Calculated properties

crystal  symmetry  case  theory  remark  result
CdHg4Se2Te3(100) surface  I-4m2  film 4.5 angstroms in thickness  r2SCAN+D4  -  calculated smallest direct gap 1.337 eV
Nb2MnPd  P4/mmm  copper-for-palladium substitution (Cu_Pd), substituted fraction x = 1/8  HSE  -  energy of substitution 1.3 eV
Au2Sn(001) surface  I4/mmm  film 12.7 angstroms in thickness  GGA-PBEsol  -  work function 4.6 eV
SrMg5Y4  P4/mmm  hafnium-for-yttrium substitution (Hf_Y) (next to 8 Mg and 6 Y), substituted fraction x = 1/16  optB88-vdW  -  N(E) within ~0.4 eV of EF 0.974 states/eV per atom
PbCd2SeTe2(010) surface  Cm  film 4.5 angstroms in thickness  r2SCAN+SOC  doubtful: it includes the strain energy of another functional's geometry  γ_surf 0.2 J/m^2
Ba6ZrS8  Fm-3m  phosphorus-for-sulfur substitution (P_S) (5-fold site), substituted fraction x = 1/16  mBEEF  -  net spin magnetization integrated over the cell 1.009 μB; highest spin moment of any atom 0.326 μB
HfGeO4 (hafnium germanate)  P-421m  -  rSCAN  doubtful: it includes the strain energy of another functional's geometry  enthalpy of formation -2.8 eV/atom
GaSiO3  P-31m  (11-20) surface, 9.4 Å film  HSE  -  avg. NN distance rNN 1.756 Å; slab thickness between the outermost nuclei 8.755 Å; shortest nearest-neighbor distance 1.626 Å
Sr4MgZnSb3As  Cm  -  MACE-MPA-0+D3(BJ) (machine-learned potential)  -  G_VRH 18.92 GPa; VRH-averaged elastic modulus E 48.47 GPa; highest Γ-point phonon frequency of the simulation cell 247.0 1/cm; enthalpy of mixing ΔH_mix from the Cm end members Sr4MgZnSb4 and Sr4MgZnAs4 5.229 meV atom⁻¹; Poisson's ratio (Hill) 0.281; speed of sound (longitudinal, polycrystalline) 3.602 km/s
Ba4N2FBr  R-3m  S substituting for N, 1 in 8  DFT-LDA  doubtful: it includes the strain energy of another functional's geometry  energy of substitution -2.0 eV
TiV3  Cmcm  (001) surface, 4.2 Å film  MVS  -  N(E) within ~0.2 eV of EF 0.956 states/eV per atom
Hf4ZrS9Se  P3m1  neutral hafnium monovacancy (V_Hf) (site 2 of 4), vs. pure elements, 60 atoms/cell  PET-OMat-S+D3(BJ) (machine-learned potential)  doubtful: the cell, or its vacuum, may be too small for this result  E_form 6.4 eV
RhAl3(0001) surface  P63/mmc  film 7.7 angstroms in thickness  BLYP  doubtful: it includes the strain energy of another functional's geometry  γ_surf 0.8 J/m^2
Y4RuCu3  P4/mmm  (110) surface, 7.2 Å film  BEEF-vdW  -  work function 3.5 eV
CaAlSiH  P3m1  (11-20) surface, 8.2 Å film  r2SCAN+rVV10  -  calculated smallest direct gap 1.067 eV
Pb5SnTe6  C2/m  -  HSE  doubtful  CBM effective mass 0.14 m0